DFT results

Zr4W2Ga3C3 [C2/c]
functional: r²SCAN
n(Zr 4d) per atom summed over filled states: 3.0
centre of gravity of the occupied Zr 4d states with respect to the Fermi energy: -3.16 eV
n(W 5d) per atom summed over filled states: 4.8
centre of gravity of the occupied W 5d states with respect to the Fermi energy: -3.50 eV
n(Ga 4s) per atom summed over filled states: 1.1
centre of gravity of the occupied Ga 4s states with respect to the Fermi energy: -6.71 eV

La2Co4GaGe3 [P-4m2]
functional: r²SCAN
n(Ge 4p) per atom summed over filled states: 3.1
centre of gravity of the occupied Ge 4p states with respect to the Fermi energy: -3.07 eV

EuNiGe2 [Cmcm]
functional: r²SCAN
n(Eu 5d) per atom summed over filled states: 1.9
centre of gravity of the occupied Eu 5d states with respect to the Fermi energy: -3.32 eV
n(Eu 4f) per atom summed over filled states: 6.8
centre of gravity of the occupied Eu 4f states with respect to the Fermi energy: -0.40 eV
n(Ni 3d) per atom summed over filled states: 8.9
centre of gravity of the occupied Ni 3d states with respect to the Fermi energy: -2.19 eV

spinel MnO2
functional: r²SCAN+U
n(Mn 3d) per atom summed over filled states: 4.8
normalized first moment of the occupied Mn 3d projected density of states about the VBM: -3.65 eV
n(O 2p) per atom summed over filled states: 4.8
normalized first moment of the occupied O 2p projected density of states about the VBM: -2.63 eV